DFT results

At the r²SCAN level, the Sc-Fe-Al compound Sc₆Fe₂Al (Immm) shows a surface energy of the most stable facet and termination of 1.16 J/m^2 and a Φ (lowest-energy face, lowest-energy termination) of 3.40 eV.
According to r²SCAN, Pt2Si3 (P21/c) (element: Pt) has a surface energy of the most stable facet and termination of 1.27 J/m^2 and a proportion of platinum on the lowest-energy crystal face as viewed from above of 33 %.
According to r²SCAN, NbAl₂N₄H₂ (P6₃/mmc) has a surface energy of the most stable facet and termination of 0.05 J/m^2 and a Φ (lowest-energy face, lowest-energy termination) of 1.34 eV.
At the r²SCAN level, yttrium thorium nitride (Y₄ThN₅) (I4/m) shows a surface energy of the most stable facet and termination of 1.13 J/m^2 and a Φ (lowest-energy face, lowest-energy termination) of 1.61 eV.
According to r²SCAN+rVV10, BaAc3SbTe3 (P4/mmm) has a surface energy of the most stable facet and termination of 0.40 J/m^2 and a Φ (lowest-energy face, lowest-energy termination) of 1.99 eV.
At the r²SCAN+rVV10 level, barium yttrium oxide (Ba₂YO₃) (P4/nmm) shows a surface energy of the most stable facet and termination of 0.28 J/m^2.
At the r²SCAN level, Ba4Zr27InPb4 (Cmm2) shows a surface energy of the most stable facet and termination of 0.23 J/m^2 and a Φ (lowest-energy face, lowest-energy termination) of 2.46 eV.
According to r²SCAN, β-WB (Cmcm) has a surface energy of the most stable facet and termination of 2.32 J/m^2 and a Φ (lowest-energy face, lowest-energy termination) of 4.78 eV.